baddeleyite (zirconium oxide), Cr on the Zr site, charge -1, spin 3/2, about C1 symmetry, nucleus: Zr with 7 O at 2.05 to 2.27 Å, 3.12 Å from the atom with the most spin; DD-PBE0 on HSE06 geometries (remark: not checked against measurements); quadrupolar coupling constant of ⁹¹Zr -23.2 MHz